DFT results

Crystal	Space group	System	Theory	Remark	Specific surface energy [J/m^2]
(110)-oriented TiRhAs surface	F-43m, no. 216	thickness t = 10.3 Å	SevenNet-0 (machine-learned potential)	-	1.07
(0001)-oriented Y₂Pd₆B surface	R-3m, no. 166	thickness t = 9.3 Å	DFT-PBEsol	-	1.44
(010)-oriented Ag₂Te₂S surface	C2/m, no. 12	thickness t = 4.2 Å	PET-OMAD-S (machine-learned potential)	-	0.27
(110)-oriented TiRhCu surface	I4mm, no. 107	thickness t = 4.4 Å	PET-OMat-S (machine-learned potential)	-	1.65
ZrTiC	C2/m	(001) surface, 10.8 Å film	SOGGA	-	2.61
Co3Pt2Al	P4/mmm	(101) surface, 10.4 Å film	rev-vdW-DF2	doubtful: it includes the strain energy of another functional's geometry	2.35
(11-20)-oriented KSrSb surface	P6₃/mmc, no. 194	thickness t = 11.5 Å	HISS	doubtful: it includes the strain energy of another functional's geometry	0.48
BaAl2Sn2	P4/nmm	(100) surface, 10.1 Å film	DFT-HSE06	doubtful: it includes the strain energy of another functional's geometry	0.45
KTlCdSnTe4	I222	(010) surface, 8.4 Å film	MACE-MPA-0 (machine-learned potential)	-	0.09
(10-10)-oriented Ti₅In surface	P-62m, no. 189	thickness t = 13.1 Å	DFT-r2SCAN	-	2.23
(101)-oriented Y₅RhPd₄ surface	P4/mmm, no. 123	thickness t = 6.8 Å	DFT-HSE06	doubtful: it includes the strain energy of another functional's geometry	1.36
(100)-oriented TaIr surface	Pmma, no. 51	thickness t = 13.7 Å	mBEEF	doubtful: it includes the strain energy of another functional's geometry	2.43